Computed values

| crystal | symmetry | theory | calculated band gap E_g [eV] | experiment |
|---|---|---|---|---|
| Sr3PdAs2 | #62 | HSE06 | 0.57 | - |
| ZnMnCl4 | P2/m | HSE06 | 4.70 | - |
| monoclinic Ga2S3 | #9 | GW (G₀W₀@r2SCAN) | 3.37 | band gap = 3.2 eV |
| Ca3Al2N4 | #14 | HSE06 | 3.42 | - |
| V2(PO4)(P2O7) | #2 | HSE06 | 1.40 | - |
| BaAu5In | #119 | HSE06 | 0.00 | - |
| Rb4NaMg3F12 | #229 | HSE06 | 0.00 | - |
| NbMnIrAl | #216 | HSE06 | 0.67 | - |
| AgCu2TiS4 | I-42m | HSE06 | 0.00 | - |
| CoRh3Pt12 | #123 | r²SCAN | 0.00 | - |
| LaYCo2Sn2C | Cm | r²SCAN | 0.00 | - |
| RbBaTaS4 | #62 | HSE06 | 3.37 | - |
| Zn2Sn3O8 | #186 | HSE06 | 3.24 | - |
| C40H28MnN2O6 | #2 | HSE06 | 2.05 | - |
| BaLa2Te4 | #62 | HSE06 | 1.40 | - |
| BaCuBiSb | P4/nmm | r2SCAN+rVV10 | 0.00 | - |
| PdAlO2 | #194 | r²SCAN | 0.00 | - |
| K2MnCr2S6 | #12 | HSE06 | 1.26 | - |
| C12H22Co5O14 | #2 | HSE06 | 4.66 | - |
| SrMgPdGa2 | #44 | r²SCAN | 0.00 | - |
| W(PO4)F | #15 | HSE06 | 2.03 | - |
| Tl2ZrSe3 | #11 | HSE06 | 0.84 | - |
| Ba2BiIrO6 | #2 | GW (G₀W₀@HSE06) | 1.35 | - |
| Sr7ZrSi6O21 | #148 | HSE06 | 6.21 | - |